r²SCAN predicts that IrRu in #187 has a DOS(E_F) (with SOC) of 0.93 per eV per atom and a SOC-corrected cohesive energy of 6.28 eV per atom.
r2SCAN+rVV10 predicts that SnScTe3 in #11 has a DOS(E_F) (with SOC) of 0.40 per eV per atom.
r2SCAN+rVV10 gives Bi3YLa2 in #164 a DOS(E_F) (with SOC) of 0.16 per eV per atom.
r2SCAN+rVV10 gives Hg2AgTlS4 in #121 a DOS(E_F) (with SOC) of 0.002 per eV per atom.